DFT results

According to HSE06, an O vacancy with added Cl near the interface of orthorhombic Hf0.5Zr0.5O2(100) on amorphous Al2O3 (0.0 Å into the amorphous Al2O3 from interface 1) (remark: one site in one model; a lower structure may be missing; not checked against measurements) has a passivation ΔE (exothermic negative) for atom exchange with Cl2 molecules, Fermi level at mid-gap in orthorhombic Hf0.5Zr0.5O2 of -0.13 eV and a passivation reaction energy (negative if exothermic) from HCl, releasing 1/2 H2 (Fermi level at mid-gap of orthorhombic Hf0.5Zr0.5O2) of 0.85 eV.
According to HISS, a Ge dangling bond with two Ge back bonds and one O back bond near the Ge(001)/Al2O3 interface after Cl addition (0.2 Å deep in Ge, interface 2, bottom Ge(001)/Al2O3 interface) (remark: one site in one model; the site was built around H, so may be tight; a lower structure may be missing; not checked against measurements) has a reaction energy ΔE for passivation with a reservoir of Cl2 molecules (Fermi level in the middle of the germanium band gap, negative when exothermic) of -0.74 eV and a ΔE_rxn for passivation (HCl in, 1/2 H2 out, EF at Ge midgap, neg. = exothermic) of 0.28 eV.